Simulation summary

## Ba2GaTaO6 (space group Fm-3m), In substituting for Ba, 1 in 8
DFT (PBEsol) results
total spin moment m<sub>s</sub> of the cell: 0.999 μ_B
largest single-site spin moment (m<sub>max</sub>): 0.427 μ_B

## InAl<sub>2</sub>P<sub>2</sub>As (space group #156), neutral P vacancy defect (next to 3 Al and 1 In), 24-atom supercell
r2SCANh results
remark: doubtful
total spin moment m<sub>s</sub> of the cell: 0.500 μ_B
largest single-site spin moment (m<sub>max</sub>): 0.037 μ_B

## LaYTa2O8 (space group P2), neutral Y interstitial, 24-atom cell
DFT (PBEsol) results
remark: doubtful
total spin moment m<sub>s</sub> of the cell: 0.000 μ_B
largest single-site spin moment (m<sub>max</sub>): 0.000 μ_B

## WMo3S8 (space group P-6m2), Bi substituting for S (site 1 of 4), 1 in 24
rVV10 results
remark: doubtful
total spin moment m<sub>s</sub> of the cell: 0.500 μ_B
largest single-site spin moment (m<sub>max</sub>): 0.082 μ_B

## MgLu2S4 (space group I41/amd), Ag substituting for Mg, 1 in 4
DFT (PBEsol) results
remark: doubtful
total spin moment m<sub>s</sub> of the cell: 0.163 μ_B
largest single-site spin moment (m<sub>max</sub>): 0.027 μ_B

## gallium aluminum antimonide GaAl<sub>5</sub>Sb<sub>6</sub> (space group #8), neutral Sb vacancy defect (site 6 of 6), 36-atom supercell
DFT (r2SCAN) results
remark: doubtful
total spin moment m<sub>s</sub> of the cell: 0.250 μ_B
largest single-site spin moment (m<sub>max</sub>): 0.032 μ_B

## barium strontium titanium oxide BaSrTi<sub>2</sub>O<sub>6</sub> (space group #107), As incorporated on the O sublattice (5-fold site), 16.7% As doping
TPSS results
total spin moment m<sub>s</sub> of the cell: 0.929 μ_B
largest single-site spin moment (m<sub>max</sub>): 0.346 μ_B

## Zn2HfSnO6 (space group R3), neutral Zn vacancy (site 2 of 2), 40-atom cell
DFT (PBE) results
total spin moment m<sub>s</sub> of the cell: 2 μ_B
largest single-site spin moment (m<sub>max</sub>): 0.205 μ_B